DFT results

Na$_{2}$Rh (Fm$\bar{3}$m) by HSE06 → mean density of states in a window of roughly ±0.2 eV centred on E$_{F}$ 1.001 states/eV per atom, spin polarisation near the Fermi level -84.91 %, maximum site-projected spin moment 1.327 Bohr magnetons